Computed values

Zr2Mo3WO16 [P1] (biaxially strained by +0.5% in the (001) plane) was studied in PBEsol, where its strain energy equals 0.253 meV per atom and its mean biaxial stress (tension positive) equals 0.956 GPa.